Hf$_2$RuTiO$_8$ (Cmmm) | MACE-MPA-0 (machine-learned potential) | isotropic shear modulus μ (Hill approximation): 81.17 GPa | Hill-averaged Young's modulus: 214.7 GPa | ν$_H$: 0.323 | aggregate compressional wave velocity V$_P$: 6.474 km/s | transverse acoustic velocity v$_T$ in polycrystalline form: 3.313 km/s | elastic-constant Debye temperature T$_D$: 484.5 K
RbHgBiBr$_6$ (P312) | MACE-MPA-0 (machine-learned potential) | isotropic shear modulus μ (Hill approximation): 4.06 GPa | Hill-averaged Young's modulus: 10.59 GPa | C11: 21.54 GPa | C12: 11.05 GPa | C13: 6.53 GPa | C33: 7.12 GPa
BeZnS$_2$ (P$\bar{4}$m2) | PET-OMat-S (machine-learned potential) | isotropic shear modulus μ (Hill approximation): 45.62 GPa | Hill-averaged Young's modulus: 115.0 GPa | C11: 146.7 GPa | C12: 29.86 GPa | C13: 60.20 GPa | C33: 125.3 GPa
La2NiZn (Amm2) | SevenNet-l3i5 (machine-learned potential) (remark: doubtful: it relaxed to a cell whose proportions differ from the given one's by over 8%) | isotropic shear modulus μ (Hill approximation): 5.51 GPa | Hill-averaged Young's modulus: 15.96 GPa | ν$_H$: 0.449 | aggregate compressional wave velocity V$_P$: 2.992 km/s | transverse acoustic velocity v$_T$ in polycrystalline form: 0.912 km/s | elastic-constant Debye temperature T$_D$: 105.5 K
WV2C2 (R-3m) | SevenNet-0 (machine-learned potential) | isotropic shear modulus μ (Hill approximation): 62.28 GPa | Hill-averaged Young's modulus: 168.6 GPa | C11: 279.9 GPa | C12: 129.5 GPa | C13: 150.9 GPa | C33: 308.7 GPa
MgInZr$_8$Cu$_2$ (I4/mmm) | PET-OMat-S (machine-learned potential) | isotropic shear modulus μ (Hill approximation): 35.15 GPa | Hill-averaged Young's modulus: 92.17 GPa | highest zone-center phonon frequency of the computed cell: 238.9 cm-1 | ΔH$_{mix}$ relative to MgZr$_4$Cu (P4/mmm) and InZr$_4$Cu (P4/mmm): -16.99 meV atom⁻¹ | ν$_H$: 0.311 | aggregate compressional wave velocity V$_P$: 4.434 km/s
MgAgAsO$_4$ (Cmcm) | MACE-MPA-0+D3(BJ) (machine-learned potential) | isotropic shear modulus μ (Hill approximation): 29.93 GPa | Hill-averaged Young's modulus: 82.05 GPa | ν$_H$: 0.371 | aggregate compressional wave velocity V$_P$: 5.276 km/s | transverse acoustic velocity v$_T$ in polycrystalline form: 2.390 km/s | elastic-constant Debye temperature T$_D$: 347.8 K
Sr$_2$Zn$_2$OSe$_2$F$_2$ (I4/mmm) | SevenNet-l3i5 (machine-learned potential) | isotropic shear modulus μ (Hill approximation): 25.39 GPa | Hill-averaged Young's modulus: 67.37 GPa | C11: 117.2 GPa | C12: 77.08 GPa | C13: 42.49 GPa | C33: 68.05 GPa
LuSc3Zn2In2 (I4mm) | PET-OMAD-S (machine-learned potential) | isotropic shear modulus μ (Hill approximation): 33.35 GPa | Hill-averaged Young's modulus: 86.74 GPa | highest zone-center phonon frequency of the computed cell: 227.2 cm-1 | ΔH$_{mix}$ relative to Sc$_2$ZnIn (P4/mmm) and Lu$_2$ZnIn (P4/mmm): 20.14 meV atom⁻¹ | ν$_H$: 0.300 | aggregate compressional wave velocity V$_P$: 4.140 km/s
Ag4SnSb (P4mm) | MACE-MPA-0 (machine-learned potential) | isotropic shear modulus μ (Hill approximation): 12.76 GPa | Hill-averaged Young's modulus: 35.73 GPa | C11: 70.67 GPa | C12: 49.04 GPa | C13: 50.29 GPa | C33: 101.0 GPa
Sn$_2$SiGeO$_8$ (I$\bar{4}$m2) | SevenNet-0 (machine-learned potential) | isotropic shear modulus μ (Hill approximation): 77.69 GPa | Hill-averaged Young's modulus: 204.3 GPa | C11: 312.7 GPa | C12: 71.66 GPa | C13: 129.8 GPa | C33: 395.6 GPa
IrCuAl$_4$ (R$\bar{3}$m) | MACE-MPA-0 (machine-learned potential) | isotropic shear modulus μ (Hill approximation): 42.54 GPa | Hill-averaged Young's modulus: 112.7 GPa | C11: 164.7 GPa | C12: 75.09 GPa | C13: 73.55 GPa | C33: 188.3 GPa
LaOs$_2$Al$_2$B (P4/mmm) | MACE-MPA-0 (machine-learned potential) | isotropic shear modulus μ (Hill approximation): 84.90 GPa | Hill-averaged Young's modulus: 215.5 GPa | C11: 323.4 GPa | C12: 101.3 GPa | C13: 77.77 GPa | C33: 253.9 GPa
LiCaTeI (R3m) | PBEsol | isotropic shear modulus μ (Hill approximation): 3.25 GPa | Hill-averaged Young's modulus: 9.17 GPa | C11: 22.13 GPa | C12: 14.89 GPa | C13: 13.72 GPa
BaAgZn$_2$Ga (Imm2) | MACE-MPA-0 (machine-learned potential) | isotropic shear modulus μ (Hill approximation): 14.10 GPa | Hill-averaged Young's modulus: 37.56 GPa | ν$_H$: 0.332 | aggregate compressional wave velocity V$_P$: 2.978 km/s | transverse acoustic velocity v$_T$ in polycrystalline form: 1.494 km/s | elastic-constant Debye temperature T$_D$: 174.3 K
KLaPo$_2$ (P6$_3$/mmc) | vdW-DF-C09 | isotropic shear modulus μ (Hill approximation): 14.83 GPa | Hill-averaged Young's modulus: 37.48 GPa | C11: 46.12 GPa | C12: 18.47 GPa | C13: 17.28 GPa
YScAl$_4$ (F$\bar{4}$3m) | PET-OMat-S (machine-learned potential) | isotropic shear modulus μ (Hill approximation): 62.32 GPa | Hill-averaged Young's modulus: 148.4 GPa | C11: 168.5 GPa | C12: 35.54 GPa | C44: 59.69 GPa | ν$_H$: 0.190
SiGe$_{13}$ (I$\bar{4}$m2) | PBEsol | isotropic shear modulus μ (Hill approximation): 49.66 GPa | Hill-averaged Young's modulus: 120.2 GPa | C11: 142.0 GPa | C12: 20.44 GPa | C13: 44.59 GPa | C33: 118.1 GPa
KSr3Zn2 (P4mm) | SevenNet-0 (machine-learned potential) | isotropic shear modulus μ (Hill approximation): 6.84 GPa | Hill-averaged Young's modulus: 17.70 GPa | C11: 28.11 GPa | C12: 6.16 GPa | C13: 8.17 GPa | C33: 27.29 GPa
PtSiGe (Pmn21) | MACE-MPA-0 (machine-learned potential) | isotropic shear modulus μ (Hill approximation): 46.43 GPa | Hill-averaged Young's modulus: 124.5 GPa | highest zone-center phonon frequency of the computed cell: 375.9 cm-1 | ν$_H$: 0.340 | aggregate compressional wave velocity V$_P$: 4.483 km/s | transverse acoustic velocity v$_T$ in polycrystalline form: 2.205 km/s
Ca$_2$ScTaO$_6$ (P4/mmm) | SOGGA | isotropic shear modulus μ (Hill approximation): 92.37 GPa | Hill-averaged Young's modulus: 234.3 GPa | C11: 276.9 GPa | C12: 142.4 GPa | C13: 76.58 GPa
In$_3$GaGe$_4$O$_{14}$ (R$\bar{3}$m) | MACE-MPA-0 (machine-learned potential) | isotropic shear modulus μ (Hill approximation): 67.69 GPa | Hill-averaged Young's modulus: 180.8 GPa | highest zone-center phonon frequency of the computed cell: 759.3 cm-1 | ν$_H$: 0.336 | aggregate compressional wave velocity V$_P$: 6.462 km/s | transverse acoustic velocity v$_T$ in polycrystalline form: 3.213 km/s
K$_3$RbSeTe (R3m) | PBEsol | isotropic shear modulus μ (Hill approximation): 7.20 GPa | Hill-averaged Young's modulus: 18.65 GPa | highest zone-center phonon frequency of the computed cell: 123.8 cm-1 | ΔH$_{mix}$ relative to Rb$_4$SeTe (R$\bar{3}$m) and K$_4$SeTe (R$\bar{3}$m): 0.306 meV atom⁻¹ | ν$_H$: 0.295 | aggregate compressional wave velocity V$_P$: 3.020 km/s
ZrNbAlC (P63mc) | SevenNet-0 (machine-learned potential) | isotropic shear modulus μ (Hill approximation): 46.37 GPa | Hill-averaged Young's modulus: 124.4 GPa | C11: 183.3 GPa | C12: 91.05 GPa | C13: 108.8 GPa | C33: 196.4 GPa
BaSrMgTeO$_6$ (Cm) | SevenNet-0 (machine-learned potential) (remark: doubtful: the cell is unstable against strain in DFT) | isotropic shear modulus μ (Hill approximation): 64.34 GPa | Hill-averaged Young's modulus: 163.0 GPa | ν$_H$: 0.267 | aggregate compressional wave velocity V$_P$: 5.889 km/s | transverse acoustic velocity v$_T$ in polycrystalline form: 3.321 km/s | elastic-constant Debye temperature T$_D$: 462.4 K
BeO (Pm-3n) | LDA | isotropic shear modulus μ (Hill approximation): 94.16 GPa | Hill-averaged Young's modulus: 241.5 GPa | C11: 408.8 GPa | C12: 72.98 GPa | C44: 62.61 GPa [measured: BeO (bromellite, P63mc): shear modulus = 161.8 GPa (ultrasonic); BeO (wurtzite, P63mc): Young's modulus = 350 GPa (ceramic)]
PbHg$_2$MgTe$_2$S$_2$ (C2) | PET-MAD-S 1.6 (machine-learned potential) | isotropic shear modulus μ (Hill approximation): 9.54 GPa | Hill-averaged Young's modulus: 26.17 GPa | highest zone-center phonon frequency of the computed cell: 323.8 cm-1 | ν$_H$: 0.372 | aggregate compressional wave velocity V$_P$: 2.718 km/s | transverse acoustic velocity v$_T$ in polycrystalline form: 1.228 km/s
TiIn$_4$N$_5$ (I$\bar{4}$m2) | PET-MAD-S 1.6 (machine-learned potential) | isotropic shear modulus μ (Hill approximation): 58.48 GPa | Hill-averaged Young's modulus: 154.6 GPa | C11: 239.6 GPa | C12: 76.56 GPa | C13: 119.6 GPa | C33: 190.4 GPa
MgZnGe$_2$P$_4$ (I$\bar{4}$) | PET-OMat-S (machine-learned potential) | isotropic shear modulus μ (Hill approximation): 38.94 GPa | Hill-averaged Young's modulus: 98.03 GPa | C11: 104.3 GPa | C12: 49.46 GPa | C13: 50.67 GPa | C33: 99.71 GPa
MgHgTe$_2$ (Amm2) | MACE-MPA-0 (machine-learned potential) | isotropic shear modulus μ (Hill approximation): 9.87 GPa | Hill-averaged Young's modulus: 25.60 GPa | highest zone-center phonon frequency of the computed cell: 236.9 cm-1 | ν$_H$: 0.297 | aggregate compressional wave velocity V$_P$: 2.502 km/s | transverse acoustic velocity v$_T$ in polycrystalline form: 1.345 km/s
IrRh$_2$Al$_3$ (Cmmm) | PET-OMat-S (machine-learned potential) | isotropic shear modulus μ (Hill approximation): 95.24 GPa | Hill-averaged Young's modulus: 246.8 GPa | ν$_H$: 0.296 | aggregate compressional wave velocity V$_P$: 5.800 km/s | transverse acoustic velocity v$_T$ in polycrystalline form: 3.123 km/s | elastic-constant Debye temperature T$_D$: 435.1 K
SiWO5 (C2/c) | SevenNet-0 (machine-learned potential) | isotropic shear modulus μ (Hill approximation): 43.65 GPa | Hill-averaged Young's modulus: 108.5 GPa | ν$_H$: 0.243 | aggregate compressional wave velocity V$_P$: 4.980 km/s | transverse acoustic velocity v$_T$ in polycrystalline form: 2.901 km/s | elastic-constant Debye temperature T$_D$: 403.9 K